Calculated properties

[AM05] Cs6TeSO8F2 (space group F-43m) (remark: doubtful: it includes the strain energy of another functional's geometry): mixing energy relative to Cs3TeO4F and Cs3SO4F in the P-43m structure = 6.363 meV/atom